Simulation summary

Zn-doped wurtzite Al0.67Sc0.33N with 12.5% cation substitution and compensating N vacancies on 4.17% of N sites, zero pressure, one Al26Sc16Zn6N46 SQS by r²SCAN -> clamped static relative permittivity perpendicular to the c axis 10.07, c-axis static dielectric constant, strain-clamped 14.60
cyclo[CH(SiCl)CHCHCHCH] adsorbed on Si-terminated C54-TiSi2(111) by RPBE//rev-vdW-DF2 (remark: the same calculation in rev-vdW-DF2 missed its lab check; some starts fell apart, so it may be short-lived) -> ΔE_f [HCl(g)/SiH4(g)/CH4(g)/H2(g) reference] 6.16 eV
single gas-phase pair of neutral Ru and In atoms, state: lowest found, energy reference: free atoms by scalar-relativistic Hartree-Fock (remark: not checked against measurements) -> two-body interaction energy at 1.4 Å separation 48.23 eV, two-body interaction energy at 1.5 Å separation 32.85 eV, two-body interaction energy at 1.6 Å separation 21.83 eV, two-body interaction energy at 1.8 Å separation 9.663 eV, two-body interaction energy at 2 Å separation 4.123 eV, two-body interaction energy at 2.2 Å separation 1.622 eV
free-standing 2H-phase MoS2 monolayer with one S atom replaced by CH2 by HSE (remark: such sites, shapes and spins missed their lab check) -> net spin magnetic moment (q = 0) 0.0 Bohr magnetons, net spin magnetic moment (q = -1) 1 Bohr magnetons